We ran LDA on boron-doped wurtzite Al0.75Sc0.25N (8.33% of cation sites) (stress-free, one quasi-random Al32Sc12B4N48 cell, uniform polarization reversal through the layered hexagonal structure) (remark: not checked against measurements) and found that its switching barrier is 123.5 meV per formula unit and its energy of the reversed state relative to the start, with the dopants left in place is 3.6 meV per formula unit.

We ran r2SCAN on an O atom (bonded to 5 Zn; 2.62 Å from the defect) at interstitial H (charge -1; as H on metal; nearest metals Zn at 1.6 Å, In at 2.1 Å, Zn at 2.6 Å, Zn at 3.2 Å and Zn at 3.2 Å) in indium zinc oxide (amorphous, 1 In per 5 Zn) (remark: not checked against measurements; a learned potential made the glass; usually not the lowest form at this charge; without the cell's charged background, about 0.2 eV higher per unit of positive charge; with the core hole its sign may differ) and found that its initial-state O 1s binding-energy shift (relative to its element's mean in the defect-free film) is 0.02 eV and its initial-state O 1s binding-energy shift (relative to the same atom without the defect) is -0.57 eV.

We ran r2SCAN+rVV10//rev-vdW-DF2 on surface decomposition of H2O* to OH* + H* on the Si termination of TaSi2(10-12) (remark: not checked against measurements) and found that its reaction energy (each species adsorbed separately) is -1.20 eV.

When the carbon–barium neutral-atom pair in isolation (lowest electronic state found, relative to the separate atoms) is calculated with scalar-relativistic r2SCAN (remark: not checked against measurements), the interaction energy (1.6 Å apart) is 0.592 eV, the interaction energy (1.8 Å apart) is -1.638 eV and the interaction energy (2 Å apart) is -2.653 eV.

We ran ωB97X-D3(BJ) on gaseous WCl4(NH2) (name: amidotetrachlorotungsten) and found that its shortest W-Cl distance (center to ligand) is 2.252 Å, its longest W-Cl distance (center to ligand) is 2.310 Å, its W-N distance is 1.887 Å, its smallest Cl-W-Cl angle is 91 degrees, its largest Cl-W-Cl angle is 175 degrees and its smallest Cl-W-N angle is 87 degrees.

When SiF4* on Co/Si-terminated CoSi(100) is calculated with optB88-vdW//rev-vdW-DF2 (remark: the same calculation in rev-vdW-DF2 missed its lab check on binding energies), the harmonic free energy of adsorption at 10 Pa (200 °C) is 0.76 eV, the harmonic free energy of adsorption at 10 Pa (300 °C) is 0.97 eV and the harmonic free energy of adsorption at 10 Pa (400 °C) is 1.18 eV.

We ran LAK on r2SCAN geometries on an O atom (bonded to 2 In and 1 Zn; 2.73 Å from the defect) at an O vacancy holding two H (charge +2; as one H on metal and a hydroxyl; the missing O was bonded to 2 In and 2 Zn; nearest metals In at 2.0 Å, Zn at 2.2 Å, In at 2.4 Å, Zn at 2.7 Å and Zn at 3.1 Å) in amorphous In-Ga-Zn oxide (In:Ga:Zn = 3:1:1) (remark: such values missed their lab check; a learned potential made the glass) and found that its quadrupole coupling C_Q of ¹⁷O is -2.90 MHz.

We ran ωB97X-D3(BJ) on gaseous Rh(MeCp)(C2H4)2⁺ (doublet, cation of: bis(ethylene)(methylcyclopentadienyl)rhodium) and found that its zero-point energy is 6.062 eV.

We ran PBEsol with a finer k-mesh on r2SCAN+rVV10 geometries on a shorted thin-film capacitor of wurtzite-structured Al0.75Y0.25N(0001) with Si-terminated NiSi2(111) as top and bottom electrodes (8 cation planes thick, ordered alloy with zigzag chains of the rarer cation, fluorite-type NiSi2 strained to fit the film, abrupt single-domain model) (remark: the same calculation in HSE06 missed its lab check) and found that its electron barrier (interface that the polarization points away from) is 1.15 eV, its electron barrier (interface that the polarization points toward) is 0.85 eV, its hole barrier (interface that the polarization points away from) is 1.56 eV and its hole barrier (interface that the polarization points toward) is 1.86 eV.

When an H atom (neighbours Ga at 1.66 Å (which has 3 O), In at 2.40 Å (4 O); nearest O at 2.79 and 2.80 Å) at an O vacancy holding one H (charge 0; as H on metal; the missing O was bonded to 2 In, 1 Ga and 1 Zn; nearest metals Ga at 1.9 Å, In at 2.4 Å, Zn at 2.5 Å, In at 2.6 Å and In at 3.6 Å) in amorphous oxide with a metal composition of In:Ga:Zn = 3:2:1 is calculated with LAK on r2SCAN geometries (remark: a learned potential made the glass; it may ionize in a larger cell; this form is never the stable one in HSE06), the net s spin on the atom (in its PAW sphere) is 0.031 electrons.

We ran r2SCAN+rVV10 on the etch step *Hf + *OH + HCl(g) → *Hf-Cl + H2O(g) (HCl turning OH into H2O) on hydroxylated monoclinic HfO2(-111), with 2.3 terminal OH and 2.3 bridging OH per nm² (1.31 nm² cell) and found that its Bader charge of the reacting O atom at the transition state is -1.30 e, its Bader charge of the reacting Cl atom at the transition state is -0.59 e and its Bader charge of the reacting H atom at the transition state is 0.51 e.

We ran RPBE on rescaled r2SCAN geometries on a freestanding 1.05-nm-diameter nanowire oriented along the [100] direction of nickel disilicide (Fm-3m) (36 atoms per repeat, as Ni12Si24, 300 K, current along the wire) (remark: not checked against measurements) and found that its ballistic conductance is 5.20 G₀, its ballistic conductance per cross-sectional area is 0.448 ×10¹⁵ S/m², its ratio to the bulk's ballistic conductance per area is 0.788 and its ratio to the bulk's conductivity (at the same constant relaxation time) is 0.492.

We ran r2SCAN+rVV10 on one H2 molecule in hydrogenated amorphous silicon nitride (SiN:H) with 20% H (modelled as Si44N62H26) (at one cell's lowest site, centred 2.17 Å from the nearest atom of the undisturbed glass, closest contact H to H 2.12 Å, at rest) (remark: the glass is a bond-switching model) and found that its Bader charge of the molecule is -0.02 e, its bond length in the molecule is 0.749 Å, its largest displacement of an atom of the glass is 0.04 Å and its strain energy of the glass is 0.01 eV.

We ran r2SCAN+rVV10//rev-vdW-DF2 on an adlayer of Cp on Al-terminated γ-TiAl(110) (1.83 nm² cell) (remark: not checked against measurements; the surface itself rearranges; the slab's lower magnetic state isn't used) and found that its mean formation energy per adsorbate (4.9 per nm², against CH4(g) and H2(g)) is 6.70 eV.

When the gas-phase dissociative electron attachment e⁻ + GeF(dmamp) → Ge(dmamp)⁻ (rearranged) + F (dmamp: 1-dimethylamino-2-methyl-2-propoxo) is calculated with ωB97M-V//ωB97X-D3(BJ) (remark: not checked against measurements), the thermochemical threshold energy at 0 K is 5.65 eV.

When the C_O defect in beta-gallia (threefold (two tetrahedral Ga neighbors) O site, charge +4, C relaxed off the site, like an interstitial beside a vacancy, no free-carrier scattering, 1e20 defects/cm³) is calculated with r2SCAN + T-matrix and Boltzmann transport (remark: this method missed its lab check on dopants that give free carriers; the defect's scattering is probably a little low; the longest shear waves are probably too slow; rough, as a distortion around the defect is nearly unstable), the mean phonon-defect scattering rate from the force-constant change alone (1 THz) is 12 ns⁻¹.